According to ωB97M-V//ωB97X-D3(BJ), gaseous TeF2 (name: tellurium difluoride) has a Te 5p share of the orbital emptied by vertical ionization of 86 %, a F 2p share of the orbital emptied by vertical ionization of 12 % and a root-mean-square radius of the orbital emptied by vertical ionization of 1.6 Å. According to ωB97M-V//ωB97X-D3(BJ), gaseous Te(OH)(OMe) (name: hydroxo(methoxo)tellurium) has a Te 5p share of the orbital emptied by vertical ionization of 88 %, a O 2p share of the orbital emptied by vertical ionization of 8 % and a root-mean-square radius of the orbital emptied by vertical ionization of 1.6 Å. According to ωB97M-V//ωB97X-D3(BJ), gaseous TeH(tBu) (name: (tert-butyl)hydridotellurium) has a Te 5p share of the orbital emptied by vertical ionization of 97 % and a root-mean-square radius of the orbital emptied by vertical ionization of 1.6 Å.